DFT results

Task: estimate the DFT-r2SCAN result for Ag2P3 in C2/m.
Answer: energy separation ΔE to the next valence band 0.04 eV

Task: estimate the DFT-r2SCAN result for Sr2Pd6Ge in Fm-3m.
Answer: real part of the dielectric constant at a wavelength of 633 nm 0.84 and imaginary relative permittivity (2nk) at 633 nm 16

Task: estimate the DFT-r2SCAN result for Al6CaPt in P4/mmm.
Answer: volume-specific absorption cross-section σ_abs/V of a small sphere in H₂O (400–700 nm) 13 μm²/μm³ and volume-specific absorption cross-section σ_abs/V of a small sphere in H₂O (700–1350 nm) 6.7 μm²/μm³

Q: What does r2SCAN+rVV10 shifted to the HSE06 gap give for C8H6Cu2I2N2 in P2_1/c?
A: The n(0) is 2.17, the optical dielectric constant is 4.70, the index of refraction at 589 nm is 2.62, the long-wavelength refractive-index anisotropy is 0.260, the birefringence (λ = 589 nm) is 0.778 and the E_onset (direct absorption, α = 1/μm) is 1.88 eV.

Q: What does r2SCAN+rVV10 give for C22H10Cl4N2 in P-1?
A: The chlorine 3p occupation number per atom is 5.0 and the barycentre of the filled part of the Cl 3p band referenced to the valence band edge E_v is -4.48 eV.

Task: estimate the DFT-r2SCAN result for Cr2GaS8V2 in Imm2.
Answer: Cr local moment 2.70 μ_B and V local moment 1.52 μ_B

Task: estimate the DFT-r2SCAN result for MnFe2Ir in P4/mmm.
Answer: volume-specific absorption cross-section σ_abs/V of a small sphere in H₂O (400–700 nm) 8.1 μm²/μm³ and volume-specific absorption cross-section σ_abs/V of a small sphere in H₂O (700–1350 nm) 2.6 μm²/μm³

Task: estimate the r2SCAN+rVV10 result for C15H17BrN2O4 in P2_1.
Answer: atomic volume 10 Å³ per atom

Task: estimate the r2SCAN+rVV10 result for PbU2Se5 in P21/c.
Answer: lead 6s occupation number per atom 1.9, barycentre of the filled part of the Pb 6s band referenced to the valence band edge E_v -7.68 eV, lead 6p occupation number per atom 1.5, uranium 6d occupation number per atom 2.4, uranium 5f occupation number per atom 2.9 and barycentre of the filled part of the U 5f band referenced to the valence band edge E_v -0.81 eV

Task: estimate the DFT-r2SCAN result for InRh8 in I4/mmm.
Answer: unscreened plasma energy of the conduction electrons 4.57 eV, minimum unscreened plasma energy over polarizations 4.45 eV, lowest volume plasmon energy E_p 21.93 eV, −Re(ε)/Im(ε) at a wavelength of 633 nm 0.77, solar absorptance α_s (opaque) 22 % and visible transmittance T_vis at a film thickness of 10 nm 13 %

Task: estimate the r2SCAN+rVV10 result for In2S2Se2Zn in C2.
Answer: V_zz at the S nucleus -8.92 ×10²¹ V/m², electric field gradient asymmetry η at the sulfur nucleus 0.32, absolute value of eQV_zz/h at the sulfur nucleus 15.0 MHz and maximum sulfur nuclear quadrupole resonance (NQR) frequency 7.61 MHz

Q: What does r2SCAN+U give for perovskite CrO3Pu?
A: The ΔE_hull is 0.0 meV atom⁻¹ and the density is 9.94 g/cc.
Experiment gives it a density of 9.727 g/cm³ (perovskite, from unit-cell volume).